Calculated properties

| Compound | Symmetry | Method | Remark | Result |
|---|---|---|---|---|
| cubic sodium hexafluorotantalate | Fm-3m | DFT (r2SCAN) | doubtful | directionally averaged hole effective mass (harmonic mean) 5.536 m_e |
| orthorhombic Zn4SSe2Te | Amm2 | DFT (PBEsol) | doubtful | ⟨ε∞⟩ 7.719; Tr(κL)/3 at 300 K 10.16 W m-1 K-1; mean phonon thermal conductivity κph at 300 K, excluding phonon-isotope scattering 10.53 W m-1 K-1; n_avg (long-wavelength limit, mean over directions) 2.778 |